## the gas-phase reaction Mo(cyclo[CH2CHCHCHCHCHCH])(CO)2 + Si(NH2)4 → MoH(cyclo[CH2CHCHCHCHCHCH])(NHSi(NH2)3)(CO)2, second reactant: a molecular model of an amino group; surface modeled: silicon nitride
transition-state theory with Eckart tunneling on PBE0-D3(BJ)//ωB97X-D3(BJ) results
remark: not checked against measurements
log10(k$_∞$/cm³ molecule⁻¹ s⁻¹) at 100 °C: -17.6
log10(k$_∞$/cm³ molecule⁻¹ s⁻¹) at 200 °C: -17.2
log10(k$_∞$/cm³ molecule⁻¹ s⁻¹) at 300 °C: -16.8
log10(k$_∞$/cm³ molecule⁻¹ s⁻¹) at 400 °C: -16.6

## gas-phase reaction Ru(EtCp)(dmpd) + SiH(NH2)3 → RuH(dmpd) + Si(NH2)3(cyclo[C(CH2CH3)CHCHCHCH]), second reactant: a molecular model of a hydride on nitride; surface modeled: silicon nitride; dmpd: 2,4-dimethylpentadienyl
transition-state theory with Eckart tunneling on PBE0-D3(BJ)//ωB97X-D3(BJ) results
remark: not checked against measurements; in ωB97M-V at 300 °C it's limited by the products' separation, so only an upper bound; another of the model's groups binds in the highest saddle, which may lie too low
log10(k$_∞$/cm³ molecule⁻¹ s⁻¹) at 100 °C: -48.5
log10(k$_∞$/cm³ molecule⁻¹ s⁻¹) at 200 °C: -39.9
log10(k$_∞$/cm³ molecule⁻¹ s⁻¹) at 300 °C: -34.3
log10(k$_∞$/cm³ molecule⁻¹ s⁻¹) at 400 °C: -30.6

## gas-phase reaction SiCl3(CH2CH2CH3) + Si(OOH)(OSiH3)3 → Si(OSiH3)3(OOSiCl2(CH2CH2CH3)) + HCl, second reactant: a molecular model of a hydroperoxide; surface modeled: silica
transition-state theory with Eckart tunneling on r2SCAN-D4//ωB97X-D3(BJ) results
remark: not checked against measurements
log10(k$_∞$/cm³ molecule⁻¹ s⁻¹) at 100 °C: -28.1
log10(k$_∞$/cm³ molecule⁻¹ s⁻¹) at 200 °C: -25.9
log10(k$_∞$/cm³ molecule⁻¹ s⁻¹) at 300 °C: -24.4
log10(k$_∞$/cm³ molecule⁻¹ s⁻¹) at 400 °C: -23.4

## bimolecular gas-phase exchange SiCl$_4$ + Zn(C$_2$H$_5$)$_2$ → SiCl$_3$CH$_2$CH$_3$ + Zn(C$_2$H$_5$)Cl
transition-state theory with Eckart tunneling on PW6B95-D3(BJ)//ωB97X-D3(BJ) results
remark: not checked against measurements
log10(k$_∞$/cm³ molecule⁻¹ s⁻¹) at 100 °C: -26.8
log10(k$_∞$/cm³ molecule⁻¹ s⁻¹) at 200 °C: -24.4
log10(k$_∞$/cm³ molecule⁻¹ s⁻¹) at 300 °C: -22.7
log10(k$_∞$/cm³ molecule⁻¹ s⁻¹) at 400 °C: -21.6